First-principles data

[r2SCAN meta-GGA] ZrHg3 [Pm-3m, cubic]: plasma energy = 4.7 eV, root mean square Fermi speed = 0.47 ×10⁶ m/s, coupling weighted logarithmic mean phonon energy = 8.0 meV, coupling weighted root mean square phonon energy = 10 meV, lambda times mean square phonon energy = 65 meV², phonon energy below which half of lambda lies = 7.6 meV
[r2SCAN+U] CaLaMnMoO6 [Pc, monoclinic]: mean phonon frequency (Ca) = 195 cm-1, mean phonon frequency (La) = 126 cm-1, mean phonon frequency (Mn) = 201 cm-1, mean phonon frequency (Mo) = 251 cm-1, mean phonon frequency (O) = 384 cm-1
[r2SCAN+rVV10] Y-cesium tin iodide: rms displacement at 298 K (I, a) = 0.164 Å, rms displacement at 298 K (I, b) = 0.170 Å, rms displacement at 298 K (I, c) = 0.167 Å
[r2SCAN and r2SCAN+rVV10] caoxite (CaC2O4·3H2O): static dielectric constant = 5
[HSE06 with spin–orbit coupling] SiAs4Se8 [F-43m], holes: Seebeck coefficient at 900 K (doping 1e+18 per cm³) = 516 μV/K, Seebeck coefficient at 900 K (doping 1e+19 per cm³) = 512 μV/K, Seebeck coefficient at 900 K (doping 1e+20 per cm³) = 318 μV/K, Seebeck coefficient at 900 K (doping 1e+21 per cm³) = 130 μV/K
[r2SCAN with spin–orbit coupling] rhombohedral cadmium metastannate, electrons in the conduction band: highest power factor over relaxation time (300 K) = 1.9 ×10¹⁰ W/(m K² s), highest power factor over relaxation time (600 K) = 5.2 ×10¹⁰ W/(m K² s), highest power factor over relaxation time (900 K) = 9.3 ×10¹⁰ W/(m K² s)
[HSE06 with spin–orbit coupling] Y3Au3Sb4 [I-43d, cubic], electrons in the conduction band: highest power factor over relaxation time (300 K) = 11 ×10¹⁰ W/(m K² s), highest power factor over relaxation time (600 K) = 29 ×10¹⁰ W/(m K² s), highest power factor over relaxation time (900 K) = 45 ×10¹⁰ W/(m K² s)
[r2SCAN+rVV10] AgCuInGaTe4 [I-4], at 300 K: median free path (heat carriers) = 130 nm, median speed (heat carriers) = 1.7 km/s, median lifetime (heat carriers) = 61 ps